First-principles data

Calculations on LaNbCo4 (space group No. 216) with TM yield a computed electronic band gap of 0.00 eV. With r2SCAN+D4, we obtain for GaAlAs2 (space group C2/m) a computed electronic band gap of 0.49 eV.